Simulation summary

According to PBEsol, CaYPt₄Ga₂ in #187 has a formation energy of -0.91 eV/atom.